Compound, Symmetry, System, Functional, Remark, Result
PtNiAl₂(110) surface, Pmmm, 6.4 Å slab, PBE, doubtful, average DOS within approximately ±0.2 eV of the Fermi level 0.495 states/eV per atom
CoCu₂(100) surface, I4/mmm, 3.7 Å slab, PBEsol, -, average DOS within approximately ±0.2 eV of the Fermi level 0.653 states/eV per atom; spin polarisation in the vicinity of the Fermi level -49.00 %; maximum spin magnetic moment on a single atom 1.822 μB
niobium(111) surface, Im3̄m, 3.8 Å slab, optB88-vdW, -, average DOS within approximately ±0.2 eV of the Fermi level 1.162 states/eV per atom
In₂GaS₄, P3m1, "2D form, thickness 1 layer", r²SCAN+D4, -, average DOS within approximately ±0.2 eV of the Fermi level 0.410 states/eV per atom
Zr2TiSSe5, Cm, "sheet, 1 layer", LDA, -, average DOS within approximately ±0.2 eV of the Fermi level 0.138 states/eV per atom
fcc gold(111) surface, -, 11.8 Å slab, r²SCAN+D3(BJ), -, average DOS within approximately ±0.2 eV of the Fermi level 0.291 states/eV per atom
cesium hexachloroiridate(IV), Fm3̄m, "(111) face, 5.8 Å slab", PBE, -, average DOS within approximately ±0.2 eV of the Fermi level 0.789 states/eV per atom; spin polarisation in the vicinity of the Fermi level -88.69 %; maximum spin magnetic moment on a single atom 0.561 μB
Lu₂Pd₂In, P4/mbm, -, LDA (VWN), doubtful, average DOS within approximately ±0.2 eV of the Fermi level 0.567 states/eV per atom
alpha-zirconium monosilicide(100) surface, Pnma, 3.5 Å slab, r2SCAN, -, average DOS within approximately ±0.2 eV of the Fermi level 0.683 states/eV per atom
monoclinic cobalt monogermanide(100) surface, -, 5.7 Å slab, LDA, -, average DOS within approximately ±0.2 eV of the Fermi level 0.779 states/eV per atom
WC-type molybdenum phosphide, -, -, AM05, -, average DOS within approximately ±0.2 eV of the Fermi level 0.386 states/eV per atom; mean Fermi velocity ⟨vF⟩ 6.277 10⁵ m/s
AlCu, R-3m, "(11-20) surface, 8.3 Å film", PBEsol, doubtful, average DOS within approximately ±0.2 eV of the Fermi level 0.486 states/eV per atom
ZrFePdSi₂(100) surface, I4̄m2, 7.7 Å slab, PBE+rVV10L, doubtful, average DOS within approximately ±0.2 eV of the Fermi level 0.865 states/eV per atom
Sn, -, "(110) film, about 10 Å thick, with Si for the outermost Sn", PBE, doubtful, average DOS within approximately ±0.2 eV of the Fermi level 0.646 states/eV per atom
bcc tungsten(110) surface, -, 4.5 Å slab, WC, -, average DOS within approximately ±0.2 eV of the Fermi level 1.014 states/eV per atom
NbCo₆Ge₆(101̄1) surface, P6/mmm, 11.2 Å slab, r2SCAN, -, average DOS within approximately ±0.2 eV of the Fermi level 0.635 states/eV per atom
VMoO5, P4/n, "sheet, 1 layer", vdW-DF-cx, -, average DOS within approximately ±0.2 eV of the Fermi level 0.118 states/eV per atom; spin polarisation in the vicinity of the Fermi level 31.63 %; maximum spin magnetic moment on a single atom 0.822 μB
TiPtSi2, -, "(010) film, about 9 Å thick (on the ordered crystal's own axes)", r2SCAN, -, average DOS within approximately ±0.2 eV of the Fermi level 0.491 states/eV per atom
NbFeZn₂(110) surface, P4/mmm, 7.7 Å slab, PBE, -, average DOS within approximately ±0.2 eV of the Fermi level 0.643 states/eV per atom; spin polarisation in the vicinity of the Fermi level -19.03 %; maximum spin magnetic moment on a single atom 2.456 μB
CeNi₂Ge₂(100) surface, I4/mmm, 8.2 Å slab, r2SCAN, -, average DOS within approximately ±0.2 eV of the Fermi level 1.385 states/eV per atom
Pt, -, "(111) film, about 9 Å thick, with Rh for the outermost Pt", PBEsol, -, average DOS within approximately ±0.2 eV of the Fermi level 2.079 states/eV per atom; spin polarisation in the vicinity of the Fermi level 0.61 %; maximum spin magnetic moment on a single atom 0.615 μB
Ti2SiGe, C2/m, "(010) surface, 7.3 Å film", r2SCAN, -, average DOS within approximately ±0.2 eV of the Fermi level 0.764 states/eV per atom
copper(II) selenide, -, "(110) slab, around 8 angstroms thick, outermost selenium swapped out for tellurium", revPBE, -, average DOS within approximately ±0.2 eV of the Fermi level 1.059 states/eV per atom
ScCuP₂, P4/nmm, -, PBE, -, average DOS within approximately ±0.2 eV of the Fermi level 0.212 states/eV per atom